Computed values

* CsTl5O8 (space group C2/m): r2SCAN shifted to the HSE06 gap theoretical absorption onset relative to the band gap 0.36 eV, energy at which direct absorption first reaches 10 per micrometre 2.46 eV, optical absorption coefficient for vertical transitions at a wavelength of 589 nm 5.1 per μm, ideal solar cell efficiency η (thickness L = 0.5 μm, direct absorption) 22.6 %
* InAuS<sub>2</sub> (space group P2/c): r2SCAN shifted to the HSE06 gap theoretical absorption onset relative to the band gap 0.54 eV, energy at which direct absorption first reaches 10 per micrometre 2.85 eV, optical absorption coefficient for vertical transitions at a wavelength of 589 nm 1.4 per μm, ideal solar cell efficiency η (thickness L = 0.5 μm, direct absorption) 14.8 %
* Nb<sub>3</sub>O<sub>5</sub> (space group Cc): r2SCAN shifted to the HSE06 gap theoretical absorption onset relative to the band gap 0.06 eV, energy at which direct absorption first reaches 10 per micrometre 0.88 eV, optical absorption coefficient for vertical transitions at a wavelength of 589 nm 37 per μm, ideal solar cell efficiency η (thickness L = 0.5 μm, direct absorption) 23.1 %
* UNa<sub>2</sub>Sb<sub>2</sub>S<sub>6</sub> (space group C2/m): r2SCAN+rVV10 shifted to the HSE06 gap theoretical absorption onset relative to the band gap 0.77 eV, energy at which direct absorption first reaches 10 per micrometre 3.36 eV, optical absorption coefficient for vertical transitions at a wavelength of 589 nm 0.00 per μm, ideal solar cell efficiency η (thickness L = 0.5 μm, direct absorption) 9.2 %
* SnAg<sub>2</sub>EuS<sub>4</sub> (space group I222): r2SCAN shifted to the HSE06 gap theoretical absorption onset relative to the band gap 0.58 eV, energy at which direct absorption first reaches 10 per micrometre 1.77 eV, optical absorption coefficient for vertical transitions at a wavelength of 589 nm 0.31 per μm, ideal solar cell efficiency η (thickness L = 0.5 μm, direct absorption) 20.1 %
* ScTm<sub>3</sub>K<sub>4</sub>Se<sub>8</sub> (space group R-3m): r2SCAN+rVV10 shifted to the HSE06 gap (remark: 4f levels left out) theoretical absorption onset relative to the band gap 0.43 eV, energy at which direct absorption first reaches 10 per micrometre 3.55 eV, optical absorption coefficient for vertical transitions at a wavelength of 589 nm 0.00 per μm, ideal solar cell efficiency η (thickness L = 0.5 μm, direct absorption) 4.8 %
* Fe<sub>10</sub>O<sub>9</sub>F<sub>11</sub> (space group Pm): r2SCAN+U shifted to the HSE06 gap theoretical absorption onset relative to the band gap 0.05 eV, energy at which direct absorption first reaches 10 per micrometre 3.34 eV, optical absorption coefficient for vertical transitions at a wavelength of 589 nm 0.043 per μm, ideal solar cell efficiency η (thickness L = 0.5 μm, direct absorption) 9.6 %
* MgCuYTe<sub>3</sub> (space group P2<sub>1</sub>/m): r2SCAN+rVV10 shifted to the HSE06 gap theoretical absorption onset relative to the band gap 0.13 eV, energy at which direct absorption first reaches 10 per micrometre 2.44 eV, optical absorption coefficient for vertical transitions at a wavelength of 589 nm 8.5 per μm, ideal solar cell efficiency η (thickness L = 0.5 μm, direct absorption) 26.3 %
* Au<sub>3</sub>KS<sub>2</sub> (space group P-3m1): r2SCAN+rVV10 shifted to the HSE06 gap theoretical absorption onset relative to the band gap 0.57 eV, energy at which direct absorption first reaches 10 per micrometre 2.74 eV, optical absorption coefficient for vertical transitions at a wavelength of 589 nm 0.00 per μm, ideal solar cell efficiency η (thickness L = 0.5 μm, direct absorption) 7.9 %
* Ru<sub>2</sub>BiO<sub>6</sub> (space group P-31m): r2SCAN shifted to the HSE06 gap theoretical absorption onset relative to the band gap 0.05 eV, energy at which direct absorption first reaches 10 per micrometre 0.76 eV, optical absorption coefficient for vertical transitions at a wavelength of 589 nm 33 per μm, ideal solar cell efficiency η (thickness L = 0.5 μm, direct absorption) 20.4 %
* ZrCuLiS<sub>3</sub> (space group P2<sub>1</sub>/m): r2SCAN shifted to the HSE06 gap theoretical absorption onset relative to the band gap 0.23 eV, energy at which direct absorption first reaches 10 per micrometre 2.39 eV, optical absorption coefficient for vertical transitions at a wavelength of 589 nm 7.1 per μm, ideal solar cell efficiency η (thickness L = 0.5 μm, direct absorption) 25.2 %
* NpLi<sub>2</sub>K<sub>2</sub>Se<sub>4</sub> (space group C2/m): r2SCAN+rVV10 shifted to the HSE06 gap theoretical absorption onset relative to the band gap 0.17 eV, energy at which direct absorption first reaches 10 per micrometre 3.01 eV, optical absorption coefficient for vertical transitions at a wavelength of 589 nm 0.00 per μm, ideal solar cell efficiency η (thickness L = 0.5 μm, direct absorption) 12.2 %